Calculated properties

HSE predicts that AcMnTeO6 (space group P-31c, trigonal) has a total magnetic moment per atom of 0.4 Bohr magnetons per atom. GGA-PBEsol predicts that TmBi2O4Cl (space group P4/mmm, tetragonal) has a formation enthalpy of -2.0 eV/atom. r²SCAN gives CuAgGa2Se4 (space group Aem2, orthorhombic) a ρ of 5.536 g/cm³, an average nearest-neighbor distance of 2.415 Å, an a-axis length of 8.124 Å, a b-axis length of 8.038 Å and a length of lattice vector c of 11.52 Å. r²SCAN gives Co5GaC2 (space group Immm, orthorhombic) (+0.5% (001) biaxial strain) (remark: doubtful: it relaxed to a cell whose proportions differ from the given one's by over 8%) a total magnetic moment per atom of 0.0 Bohr magnetons per atom.